{"formula": "alpha-Al2O3", "sg": "R-3c", "case": "Ru on Al's site", "xc": "HSE06 hybrid DFT", "nearest-neighbor Ru-O distance (charge state -1) [Å]": 2.06, "Ru displacement from the ideal lattice site, charge state -1 [Å]": 0.08, "nearest-neighbor Ru-O distance (charge state -5) [Å]": 1.97, "Ru displacement from the ideal lattice site, charge state -5 [Å]": 0.92}
{"formula": "ordered PbZr0.5Ti0.5O3", "sg": "R3m, no. 160", "case": "Ru atom occupying a Ti lattice site", "xc": "r2SCAN meta-GGA", "nearest-neighbor Ru-O distance (charge state +1) [Å]": 1.93, "Ru displacement from the ideal lattice site, charge state +1 [Å]": 0.09, "nearest-neighbor Ru-O distance (charge state 0) [Å]": 1.96, "Ru displacement from the ideal lattice site, charge state 0 [Å]": 0.10, "nearest-neighbor Ru-O distance (charge state -1) [Å]": 2.03, "Ru displacement from the ideal lattice site, charge state -1 [Å]": 0.10}
{"formula": "zirconium oxide (ZrO2)", "sg": "Pca21, no. 29", "case": "Ru atom occupying a Zr lattice site", "xc": "r2SCAN meta-GGA", "nearest-neighbor Ru-O distance (charge state -2) [Å]": 2.09, "Ru displacement from the ideal lattice site, charge state -2 [Å]": 0.46, "nearest-neighbor Ru-O distance (charge state -4) [Å]": 2.02, "Ru displacement from the ideal lattice site, charge state -4 [Å]": 1.01}
{"formula": "ferroelectric lithium tantalate", "case": "interstitial Ru atom", "xc": "r2SCAN meta-GGA", "nearest-neighbor Ru-O distance (charge state +6) [Å]": 1.89, "nearest-neighbor Ru-O distance (charge state +5) [Å]": 1.95, "nearest-neighbor Ru-O distance (charge state +4) [Å]": 1.98, "nearest-neighbor Ru-O distance (charge state +3) [Å]": 2.01, "nearest-neighbor Ru-O distance (charge state +2) [Å]": 2.08, "nearest-neighbor Ru-O distance (charge state +1) [Å]": 2.11}
{"formula": "YAG (yttrium aluminum garnet)", "sg": "Ia-3d, no. 230", "case": "interstitial Ru atom", "xc": "DD-RSH-CAM", "nearest-neighbor Ru-O distance (charge state +6) [Å]": 1.75, "nearest-neighbor Ru-O distance (charge state +5) [Å]": 1.82, "nearest-neighbor Ru-O distance (charge state +4) [Å]": 1.80, "nearest-neighbor Ru-O distance (charge state +3) [Å]": 1.91, "nearest-neighbor Ru-O distance (charge state +2) [Å]": 2.01, "nearest-neighbor Ru-O distance (charge state +1) [Å]": 2.00}
{"formula": "wurtzite zinc(II) oxide", "sg": "P63mc, no. 186", "case": "interstitial Ru atom", "xc": "DD-RSH-CAM", "remark": "this charge state isn't settled", "nearest-neighbor Ru-O distance (charge state +4) [Å]": 1.87, "nearest-neighbor Ru-O distance (charge state +3) [Å]": 1.98, "nearest-neighbor Ru-O distance (charge state +2) [Å]": 2.10, "nearest-neighbor Ru-O distance (charge state +1) [Å]": 1.91, "nearest-neighbor Ru-O distance (charge state 0) [Å]": 1.90}
{"formula": "anatase (titania)", "case": "Ru atom occupying a Ti lattice site", "xc": "HSE06 hybrid DFT", "nearest-neighbor Ru-O distance (charge state +1) [Å]": 1.92, "Ru displacement from the ideal lattice site, charge state +1 [Å]": 0.00, "nearest-neighbor Ru-O distance (charge state 0) [Å]": 1.93, "Ru displacement from the ideal lattice site, charge state 0 [Å]": 0.01, "nearest-neighbor Ru-O distance (charge state -1) [Å]": 1.97, "Ru displacement from the ideal lattice site, charge state -1 [Å]": 0.04}
{"formula": "tungstic oxide (WO3)", "sg": "P21/c, no. 14", "case": "Ru atom occupying a W lattice site", "xc": "HSE06 hybrid DFT", "nearest-neighbor Ru-O distance (charge state -4) [Å]": 1.93, "Ru displacement from the ideal lattice site, charge state -4 [Å]": 0.20}
{"formula": "m-hafnium dioxide", "case": "Ru atom occupying a Hf lattice site", "xc": "DD-RSH-CAM", "nearest-neighbor Ru-O distance (charge state +3) [Å]": 1.89, "Ru displacement from the ideal lattice site, charge state +3 [Å]": 0.15, "nearest-neighbor Ru-O distance (charge state +1) [Å]": 1.85, "Ru displacement from the ideal lattice site, charge state +1 [Å]": 0.25, "nearest-neighbor Ru-O distance (charge state 0) [Å]": 1.92, "Ru displacement from the ideal lattice site, charge state 0 [Å]": 0.22}
{"formula": "rhombohedral YOF", "sg": "R-3m", "case": "Ru on Y's site", "xc": "r2SCAN meta-GGA", "nearest-neighbor Ru-O distance (charge state 0) [Å]": 1.90, "Ru displacement from the ideal lattice site, charge state 0 [Å]": 0.86, "nearest-neighbor Ru-O distance (charge state -1) [Å]": 1.95, "Ru displacement from the ideal lattice site, charge state -1 [Å]": 1.01, "nearest-neighbor Ru-O distance (charge state -2) [Å]": 2.03, "Ru displacement from the ideal lattice site, charge state -2 [Å]": 1.10}
{"formula": "cubic strontium titanium oxide", "case": "interstitial Ru atom", "xc": "DD-RSH-CAM", "nearest-neighbor Ru-O distance (charge state +4) [Å]": 1.88, "nearest-neighbor Ru-O distance (charge state +3) [Å]": 1.91, "nearest-neighbor Ru-O distance (charge state +2) [Å]": 1.99, "nearest-neighbor Ru-O distance (charge state +1) [Å]": 2.00, "nearest-neighbor Ru-O distance (charge state 0) [Å]": 2.09}
{"formula": "ferroelectric LN", "sg": "R3c, no. 161", "case": "Ru atom occupying a Li lattice site", "xc": "r2SCAN meta-GGA", "nearest-neighbor Ru-O distance (charge state +1) [Å]": 2.09, "Ru displacement from the ideal lattice site, charge state +1 [Å]": 0.33, "nearest-neighbor Ru-O distance (charge state -1) [Å]": 2.03, "Ru displacement from the ideal lattice site, charge state -1 [Å]": 1.65}
{"formula": "bixbyite indium sesquioxide", "case": "interstitial Ru atom", "xc": "r2SCAN meta-GGA", "nearest-neighbor Ru-O distance (charge state +5) [Å]": 1.96, "nearest-neighbor Ru-O distance (charge state +4) [Å]": 2.01, "nearest-neighbor Ru-O distance (charge state +3) [Å]": 2.07, "nearest-neighbor Ru-O distance (charge state +2) [Å]": 2.15}
{"formula": "tetragonal lead titanium oxide", "case": "Ru atom occupying a Ti lattice site", "xc": "r2SCAN meta-GGA", "nearest-neighbor Ru-O distance (charge state +2) [Å]": 1.76, "Ru displacement from the ideal lattice site, charge state +2 [Å]": 0.28, "nearest-neighbor Ru-O distance (charge state +1) [Å]": 1.81, "Ru displacement from the ideal lattice site, charge state +1 [Å]": 0.28, "nearest-neighbor Ru-O distance (charge state 0) [Å]": 1.81, "Ru displacement from the ideal lattice site, charge state 0 [Å]": 0.27}